At the HSE06 level, the sulfur–vacancy pair in diamond cubic Si (energetically preferred configuration in each charge state) (remark: the spin is unsure; it may have changed its form) shows an ε(+1/0) − E_VBM at -2% (001) biaxial strain, lowest-energy orientation of 0.396 eV and a thermodynamic transition level (+1/0) relative to the valence band maximum, uniaxial stress along [110] giving -1% strain, energetically preferred orientation of 0.479 eV.